Computed values

At the LAK + Landauer transport level, the Σ33 (714)[11-2] symmetric tilt grain boundary in fcc Ir (remark: the same calculation in r2SCAN missed its lab check) shows an areal resistance of 0.568 fΩ m², a mean probability of electron backscattering at the interface of 53.3 % and a Landauer G/A of 0.9390 ×10¹⁵ S/m².